First-principles data

We ran r2SCAN meta-GGA on Na8SrZnW2N8 (11-1) (C2) and found that its surface energy is 0.70 J/m2.
We ran r2SCAN meta-GGA on the (100) surface of Eu2B2O5 (P21/c) (remark: perhaps lowered by a distortion) and found that its surface energy is 0.51 J/m2.
We ran r2SCAN meta-GGA on the (311) surface of Ca7PbO8 (Fm-3m) and found that its surface energy is 1.23 J/m2.
When PrWN3 (100) (Pnma) is calculated with r2SCAN meta-GGA, the surface energy is 1.31 J/m2.
We ran r²SCAN+rVV10 on Cd2Be3Se4S (001) (P2_1) and found that its surface energy is 0.54 J/m2.
When Sc3Zr8WN12 (001) (C2/m) is calculated with r2SCAN meta-GGA, the surface energy is 1.42 J/m2.
When LiB2 (11-21) (P6/mmm) is calculated with r2SCAN meta-GGA, the surface energy is 0.43 J/m2.
We ran r2SCAN meta-GGA on Sc2Co3Al (10-13) (P6_3/mmc) and found that its surface energy is 1.91 J/m2.
When the (0001) surface of Y4InN3 (P63/mmc) is calculated with r2SCAN meta-GGA, the surface energy is 1.53 J/m2.
We ran r2SCAN meta-GGA on LaDyAl2O6 (01-18) (R32) and found that its surface energy is 1.62 J/m2.
When Sr11P6O2 (011) (Ibam) is calculated with r2SCAN meta-GGA, the surface energy is 0.70 J/m2.
We ran r2SCAN meta-GGA on Sr3AsI3 (210) (I4_132) and found that its surface energy is 0.35 J/m2.
We ran r2SCAN meta-GGA on CaBi4O9 (11-1) (P2/c) and found that its surface energy is 0.59 J/m2.
We ran r2SCAN meta-GGA on the (01-12) surface of Al3CrO6 (R3) and found that its surface energy is 1.84 J/m2.
We ran r2SCAN meta-GGA on NaGaSe2 (101) (I-42d) and found that its surface energy is 0.39 J/m2.
When Ca3Pt2 (001) (C2/m) is calculated with r2SCAN meta-GGA, the surface energy is 0.42 J/m2.